Calculated properties

r2SCAN + a Boltzmann size-effect model gives half-Heusler SnAuMg ((001) top surface, current along [110], single crystal with fully diffuse surfaces) (remark: not checked against measurements; its bulk resistivity comes from a calculation that missed its lab check) a thin-film resistivity at 295 K (5 nm thick) of 18.2 μΩ cm, a thin-film resistivity at 295 K (10 nm thick) of 13.3 μΩ cm and a thin-film resistivity at 295 K (20 nm thick) of 10.4 μΩ cm.

r2SCAN (VASP) predicts that Sb occupying the Si lattice site at a (4,4)-type quadruple Shockley fault lying in the (0001) plane of SiC in No. 186 (4H polytype, Zhdanov numbers counted towards the Si face, charge +1, relative to its hexagonal site in the bulk on the polar fault's lower-energy side) (remark: not checked against measurements; uncertain by about 0.01 eV from the potential step across the fault) has a site energy (0.9 Å from the fault's middle towards the anion face, in hexagonal stacking) of 0.129 eV, a site energy (1.6 Å from the fault's middle towards the cation face, in cubic stacking) of 0.147 eV, a site energy (3.5 Å from the fault's middle towards the anion face, in cubic stacking) of 0.122 eV, a site energy (4.1 Å from the fault's middle towards the cation face, in cubic stacking) of 0.177 eV and a site energy (13.5 Å from the fault's middle towards the anion face, in cubic stacking) of 0.025 eV.

PBEsol ΔSCF on r2SCAN+rVV10 geometries gives an O atom (in Cl2MoO2; bonded to Mo, and to Al of the surface) of reacted MoO2Cl2 (split into Cl2MoO (on Al and Ru) and O (on Al and Ru)) on bare RuAl(110) surface (coverage 1.00 per nm²) (remark: not checked against measurements; other products may be lower) a core-level O 1s binding-energy shift (relative to O bonded to Mo in gaseous MoO2Cl2, after adding the adsorbate-free surface's work function) of -3.28 eV.

ωB97M-V//ωB97X-D3(BJ) predicts that F⁻ formation from gaseous AlFI by electron-induced ion-pair dissociation, leaving AlI⁺ (remark: not checked against measurements) has a thermochemical threshold energy at 0 K of 9.97 eV.

r2SCAN predicts that InPd3 in No. 221 has a lattice constant a of 3.9995 Å.

rev-vdW-DF2 predicts that SiIN(C(CH3)(NCH(CH3)2))(CH(CH3)2)* → iPr-amd* + SiI* on the Si-terminated NiSi2(111) surface (iPr-amd: N,N'-diisopropylacetamidinate) (remark: not checked against measurements) has a reaction energy (each species adsorbed separately) of -0.10 eV.

a collision-limit estimate on r2SCAN-D4//PBE0-D3(BJ) gives the gas-phase reaction PtMe2(cod) → PtMe(cod) + Me (cod: 1,5-cyclooctadiene) (remark: not checked against measurements) a log10 of an upper bound on the high-pressure rate constant in s⁻¹ (200 °C) of -11.6, a log10 of an upper bound on the high-pressure rate constant in s⁻¹ (300 °C) of -6.3 and a log10 of an upper bound on the high-pressure rate constant in s⁻¹ (400 °C) of -2.5.

HSE06 on r2SCAN geometries gives an O atom (bonded to 2 Ga and 1 Zn; 2.37 Å from the defect) at interstitial H (charge +1; as a hydroxyl; nearest metals In at 2.8 Å, In at 2.8 Å, Ga at 2.8 Å, In at 2.9 Å and Ga at 2.9 Å) in low-density amorphous structure of InGaZnO4 at 4.75 grams per cubic centimetre (remark: such values missed their lab check; a learned potential made the glass) a quadrupole coupling C_Q of ¹⁷O of 5.35 MHz.